Calculated properties

r2SCAN+U predicts that Cr2 Fe1 O8 Sr1 in C2/m, No. 12 has a V/N of 14.6 Å^3/atom.